With GFN1-xTB (tight binding), we obtain for trigonal WSSe in P-3m1, #164 (-2.4% biaxial strain in the (0001) plane) an atomic volume of 17 Å^3/atom.

With PBE, we obtain for hexagonal Sn₂Fe₃La in P6/mmm, #191 (+0.8% biaxial strain in the (0001) plane) a DOS within ~0.2 eV of E_F of 0.991 states/eV per atom, a spin polarisation of the electronic states near the Fermi level of -19.39 %, a maximum spin magnetic moment on a single atom of 2.361 μB, an energy difference ΔE with respect to the unstrained lattice of 1.217 meV atom⁻¹ and an average in-plane normal stress (+ tensile, − compressive) of 1.402 GPa.

Calculations on hexagonal Pt₆GeSi₂ in P-6, #174 (+2% uniaxial strain along [0001]) with r2SCAN yield a DOS within ~0.2 eV of E_F of 0.203 states/eV per atom, an energy difference ΔE with respect to the unstrained lattice of 1.723 meV atom⁻¹ and a uniaxial stress σ (positive in tension) of 1.954 GPa.

Calculations on cubic In₂O in Pn-3m, #224 with PBEsol yield an atomic volume of 22 Å^3/atom.